First-principles data

According to ωB97M-V/SMD//B3LYP-D4, the transition state in the aqueous cleavage of the Ti-O bond of Ti(OH)3-OTi(OH)3 (a cluster model of TiO2) by OH⁻ (1 further explicit water, etchant at 1 mol/L, hydrolysis; at this point: Ti-O breaks) has a Ti–O(leaving group) Wiberg bond index of 0.08, an IAO charge on the central Ti atom of 1.49 e and an IAO charge on the leaving O of -0.84 e.